[r²SCAN+rVV10] cubic CdSe(110)/cubic ZnS(110) interface: interfacial work of separation = 0.261 J/m^2, shortest interatomic distance across the interface = 2.51 angstrom, interfacial dipole = -0.0720 eV
[r²SCAN+rVV10] TaC(100)/ZrRu(110) interface: interfacial work of separation = 3.41 J/m^2, shortest interatomic distance across the interface = 2.33 angstrom, work function of TaC minus that of ZrRu = -0.573 eV
[r²SCAN+rVV10] Rb2O(111)/MoO3(100) interface: interfacial work of separation = 0.988 J/m^2, shortest interatomic distance across the interface = 2.79 angstrom, interfacial dipole = -4.98 eV
[r²SCAN+rVV10] Nd2O2Se(0001)/hexagonal MoTe2(0001) interface: interfacial work of separation = 0.382 J/m^2, shortest interatomic distance across the interface = 3.15 angstrom, interfacial dipole = -0.195 eV
[r²SCAN+rVV10] Ag(111) on N-ended TaN(10−12) (tungsten carbide structure): interfacial work of separation = 1.24 J/m^2, work of adhesion (lesser of the work of separation and twice the metal surface energy) = 1.24 J/m^2, angle of contact = 90.0 deg, metal–substrate distance = 1.96 angstrom
[r²SCAN+rVV10] LaTaO4(001)/SrTiO3(110) interface, coincidence cell 2: interfacial work of separation = 1.30 J/m^2, shortest interatomic distance across the interface = 2.15 angstrom, interfacial dipole = 0.405 eV
[r²SCAN+rVV10] P-62m Pd2Si(11-21) on P4/mmm CoPt(101): interfacial work of separation = 3.33 J/m^2, shortest interatomic distance across the interface = 2.35 angstrom, work function of Pd2Si minus that of CoPt = -0.0468 eV
[r²SCAN+rVV10] P42/m La2Pd2O5(111) on Pnma GeSe(100): interfacial work of separation = 1.53 J/m^2, shortest interatomic distance across the interface = 1.75 angstrom, interfacial dipole = -0.805 eV
[r²SCAN+rVV10] Fm-3m CoSi2(111) on P63/mmc Al5C3N(0001) (remark: this method failed a lab check: work of separation): interfacial work of separation = 1.12 J/m^2
[r²SCAN+rVV10] Sn(110)/CuAl2(110) interface: interfacial work of separation = 1.67 J/m^2, shortest interatomic distance across the interface = 2.61 angstrom, work function of Sn minus that of CuAl2 = 0.0576 eV
[r²SCAN+rVV10] SrBiO3(011)/Cu2O(111) interface, coincidence cell 2: interfacial work of separation = 1.34 J/m^2, shortest interatomic distance across the interface = 1.84 angstrom, interfacial dipole = -1.57 eV
[r²SCAN+rVV10] Na(110) on TaN(11−20) (ε-TaN type): interfacial work of separation = 1.17 J/m^2, work of adhesion (lesser of the work of separation and twice the metal surface energy) = 0.526 J/m^2, angle of contact = 0 deg, metal–substrate distance = 2.23 angstrom